C10H10Br2N2 in P-1, triclinic, at 4 GPa; r²SCAN+D3(BJ) (remark: doubtful: the cell isn't fully relaxed); effective mass of electrons: 1.75 m₀
brookite TiO2 in Pbca, orthorhombic; PBEsol; effective mass of electrons: 1.37 m₀ [experiment: TiO2 (anatase, I41/amd): electron mass = 1 m_e (approximate)]
C6H8N2O2 in P2_1/c, monoclinic, -1.2% equibiaxial strain in (001); r²SCAN+D3(BJ); effective mass of electrons: 2.68 m₀
Lu2Se3 in R-3m, rhombohedral, at the lattice parameters of Lu2S3; rev-vdW-DF2; effective mass of electrons: 0.30 m₀
CsCdCoH6 in P312, trigonal, at 3 GPa; PBEsol; effective mass of electrons: 0.90 m₀
CuAg3Hg2Si2S8 in P1, triclinic, at 1 GPa; PBEsol; effective mass of electrons: 0.15 m₀
Ti2Pt2InSb in I-42d, tetragonal, -1.2% equibiaxial strain in (001); PBEsol (remark: doubtful); effective mass of electrons: 0.64 m₀
RbGdSeS in P2/m; HSE06 (remark: doubtful); effective mass of electrons: 0.51 m₀
half-Heusler TiCoAs in F-43m; PBEsol; effective mass of electrons: 2.71 m₀
Cd2HgSSe2 in Cmc2_1, orthorhombic; HSE06; effective mass of electrons: 0.10 m₀
NaGaP in C2/m; TM; effective mass of electrons: 0.18 m₀
ordered RuAs1.5P0.5 in Pm, monoclinic; LDA; effective mass of electrons: 0.71 m₀
C10H22MgN4O16P4 in P-1, triclinic, at 8 GPa; LDA (remark: doubtful); effective mass of electrons: 5.85 m₀
MgAsP in Pna21; PBEsol; effective mass of electrons: 0.48 m₀
MgSn2I6 in C2/m, monoclinic, at the lattice parameters of MgGe2I6; r²SCAN+rVV10; effective mass of electrons: 0.47 m₀
C48H20Cl4 in P-1, triclinic; OFR2; effective mass of electrons: 6.14 m₀
CaGa4O7 in C2/c, monoclinic, uniaxial strain ε = +1% along [010]; GLLB-SC; effective mass of electrons: 0.42 m₀
PtN2O2 in R-3m, rhombohedral; rev-vdW-DF2; effective mass of electrons: 3.13 m₀
Cd2Pb3S3Se2 in R-3m; mTASK; effective mass of electrons: 0.22 m₀
ordered LiIn0.5Ga0.5S0.5Se1.5 in P1, triclinic; LDA; effective mass of electrons: 0.23 m₀
C6H16B2Cl4N2 in P-1, triclinic, (001) plane strained biaxially by +4.5%, remaining dimensions unchanged; rVV10; effective mass of electrons: 1.13 m₀
AgGaS2 in R-3m, rhombohedral, shear strain of +2.25% between the [11-20] and [1-100] directions; PBEsol+D3; effective mass of electrons: 0.31 m₀
SrZrO3 in Cmcm, orthorhombic; PBEsol; effective mass of electrons: 0.60 m₀
Li3SbS3 in R-3, rhombohedral, -1% equibiaxial strain in (0001); LDA; effective mass of electrons: 0.99 m₀